Computed values

Pb substituting for Zr in HfZr2N3 [P-3m1] (1 in 8) was studied in PW91, where its mean density of states in a window of roughly ±0.4 eV centred on E$_F$ equals 0.293 states/eV per atom.